{"formula": "Na2Pt(BO3)2", "sg": "R-3", "xc": "DFT-r2SCAN", "total magnetic moment per atom [μB per atom]": 0.0}